{"formula": "cobalt iron silicide Co2FeSi", "sg": "Fm-3m, cubic", "case": "point defect Li_Si, on 1 of 8 sublattice sites", "xc": "vdW-DF2", "DOS within ~0.4 eV of EF [states/eV per atom]": 0.960, "spin polarization near EF [%]": -57.92, "net spin magnetisation per cell [Bohr magnetons]": 42.76, "maximum atom-resolved spin moment [Bohr magnetons]": 2.778}
{"formula": "Sn2GeS2Se4", "case": "point defect Bi_Sn in a sheet, dopant: Bi, 25%", "xc": "GGA-PBEsol", "workfunction [eV]": 5.8}